With rev-vdW-DF2 with spin-orbit coupling, we obtain for a 5-layer stack of MoS2 in AbA BcB CaC BcB AbA stacking (stacking sequence read from the bottom up, capital letters denote anions) (remark: not checked against measurements) an avg. ESP at layer 2 atoms minus avg. ESP at layer 1 atoms (bottom-up numbering) of -52.8 mV, an avg. ESP at layer 3 atoms minus avg. ESP at layer 2 atoms (bottom-up numbering) of -61.2 mV, an avg. ESP at layer 4 atoms minus avg. ESP at layer 3 atoms (bottom-up numbering) of 61.2 mV and an avg. ESP at layer 5 atoms minus avg. ESP at layer 4 atoms (bottom-up numbering) of 52.8 mV.

Calculations on a 4-layer stack of InSe in AbbA BccB AbbA BaaB stacking (stacking sequence read from the bottom up, capital letters denote anions) with optB86b-vdW (remark: not checked against measurements) yield an avg. ESP at layer 2 atoms minus avg. ESP at layer 1 atoms (bottom-up numbering) of 8.6 mV, an avg. ESP at layer 3 atoms minus avg. ESP at layer 2 atoms (bottom-up numbering) of 8.9 mV and an avg. ESP at layer 4 atoms minus avg. ESP at layer 3 atoms (bottom-up numbering) of -20.7 mV.